pristine Mo(110), surface Mo atom (bonded to 10 Mo, and to C of the adsorbate; level with the adsorbate-free surface's top heavy atom) beside intact adsorbed benzaldehyde, areal coverage of 0.89 per square nanometer by r2SCAN ΔSCF on r2SCAN+rVV10 geometries (remark: its lab check passed, but had no case like this) → binding energy E_b of the molybdenum 3d5/2 level with respect to the Fermi energy after calibration to one experimental line 227.72 eV, Mo 3d5/2 binding energy shift relative to the substrate peak -0.18 eV, Mo 3d5/2 initial-state shift vs. the substrate line -0.07 eV, Mo 3d5/2 core-level shift from the substrate line (final-state part only) -0.11 eV